{"compound": "trigonal ScInN₂", "space_group": "P3m1, #156", "system": "neutral vacant N site (next to 3 In and 1 Sc), -2% biaxial (0001) strain, 36-atom supercell, elemental reference states", "method": "MACE-MPA-0 (machine-learned potential)", "ΔEf [eV]": 1.03}